Calculated properties

The (110) surface of Ta4MoFe (Cmmm) was studied in r2SCAN, where its surface energy equals 3.05 J/m2.

The (221) surface of beta-Ta (P42/mnm) was studied in PBEsol, where its surface energy equals 2.92 J/m2. Measurements on Ta (phase not stated) find a mean surface energy of 2.5 J/m² (at melting point).

Within r2SCAN, WN2(10-10) (P6_422, No. 181) is found to have a surface energy of 1.26 J/m2.

The (102) surface of Ni5GeSi (P4/mmm) (no spin) was studied in r2SCAN, where its surface energy equals 2.01 J/m2.

Within r²SCAN+rVV10, Sc3Bi2Se(103) (Fddd, No. 70) is found to have a surface energy of 0.60 J/m2.

The (101) surface of CaSc2S4 (Pnma) was studied in r2SCAN, where its surface energy equals 0.78 J/m2.

Within r2SCAN, the (112) surface of Co5SiB2 (I4/mcm) is found to have a surface energy of 2.36 J/m2.

Within r²SCAN+rVV10, Au2TlSb2(20-1) (C2/m, No. 12) is found to have a surface energy of 0.43 J/m2.

Within r2SCAN, ZrCuGa2(110) (P4/mmm, No. 123) is found to have a surface energy of 1.75 J/m2.

Within r2SCAN, SrPd2Zn3(30-31) (P6/mmm, No. 191) is found to have a surface energy of 1.02 J/m2.

Within r2SCAN, ScMg2Pt(001) (Cmcm, No. 63) is found to have a surface energy of 0.99 J/m2.

Cu16Cd7GeSi8S32(110) (Cm, No. 8) was studied in r2SCAN, where its surface energy equals 0.27 J/m2.

Ti3NbSn2C2(01-11) (P3m1, No. 156) was studied in r²SCAN+rVV10, where its surface energy equals 1.97 J/m2.

Within PBEsol, Nd3B2N4(100) (Immm, No. 71) is found to have a surface energy of 1.51 J/m2.

Within r²SCAN+rVV10, CuC6O4N6H4(201) (C2/m, No. 12) is found to have a surface energy of 0.27 J/m2.

SrIr(010) (Cmcm, No. 63) was studied in r2SCAN, where its surface energy equals 0.52 J/m2.

Within r²SCAN+rVV10, 2H β-GaSe(0001) is found to have a surface energy of 0.13 J/m2.

Within PBEsol, Ni7PdSi8(1-10) (P-1, No. 2) (spin polarisation off) is found to have a surface energy of 1.89 J/m2.

The (107) surface of Re2Al (I4/mmm) was studied in RPBE, where its surface energy equals 2.68 J/m2.

Within r²SCAN+U, the (100) surface of sigma-Ni2P2O7 (P21/c) is found to have a surface energy of 0.91 J/m2.

Within r2SCAN, Zr6Ru7Ga16(100) (Fm-3m, No. 225) is found to have a surface energy of 1.70 J/m2.

Within r2SCAN, the (010) surface of Ca3ZnAl4O10 (Pca21) is found to have a surface energy of 1.48 J/m2.

RbCuTe2(012) (P2_1/c, No. 14) was studied in r²SCAN+rVV10, where its surface energy equals 0.31 J/m2.

Within PBEsol, the (001) surface of CaMgSi (Pnma) is found to have a surface energy of 0.96 J/m2.

Within r2SCAN, La2Si3O9(10-10) (P6_3/m, No. 176) is found to have a surface energy of 0.90 J/m2.

Within PBEsol, the (0001) surface of Zr5GaSn3 (P63/mcm) is found to have a surface energy of 1.82 J/m2.

The (001) surface of Ag2CdGeTe3Se (Cm) was studied in r2SCAN, where its surface energy equals 0.23 J/m2.

ZnGaAsS(010) (Pmn2_1, No. 31) was studied in r2SCAN, where its surface energy equals 0.48 J/m2.

The (110) surface of CaPbTe2 (P4/mmm) was studied in r²SCAN+rVV10, where its surface energy equals 0.40 J/m2.

Within r2SCAN, YWN3(110) (C2/c, No. 15) (remark: perhaps lowered by a distortion) is found to have a surface energy of 1.36 J/m2.

Within r²SCAN+rVV10, the (101) surface of Ba3Zr2S7 (I4/mmm) is found to have a surface energy of 0.65 J/m2.

Within r²SCAN+rVV10, As4Se3(012) (Pnma, No. 62) (remark: perhaps lowered by a distortion) is found to have a surface energy of 0.17 J/m2.